| formula | symmetry | case | method | DOS within ~0.4 eV of EF [states/eV per atom] |
|---|---|---|---|---|
| CaY₃Ag₄ intermetallic | P4/mmm, no. 123 | neutral carbon interstitial, supercell of 32 atoms | r2SCAN | 0.633 |
| TaNb₂Si₂ (tantalum niobium silicide) | P4/mbm, no. 127 | neutral tantalum vacancy defect, supercell of 30 atoms | LDA | 0.455 |
| W5Mo | P4/mmm | - | r2SCAN+SOC | 0.428 |
| Sr5As3 | P63/mcm | Ba substituting for Sr (3-fold site), 1 in 20 | AM05 | 0.273 |